RhH(CO)4* → RhH(CO)3* + CO* on Rh(111) precovered with 7.9 O atoms/nm², 1.01 nm² surface supercell | harmonic transition-state theory on RPBE//rev-vdW-DF2 (remark: a ligand is bound by another atom than usual; the layer rearranges into a higher form than its reference, and a lower one may exist; an adsorbed state may be short-lived; it may split as it lands; the search may have missed a lower arrangement of the layer; no saddle, and the path may rise further; may be too fast, as any rise to the separated fragments isn't counted; the reactant is unbound in this method, so this means little) | log10 k_f(200 °C) in s⁻¹ 12.3 | log10 k_f(300 °C) in s⁻¹ 12.5 | log10 k_f(400 °C) in s⁻¹ 12.6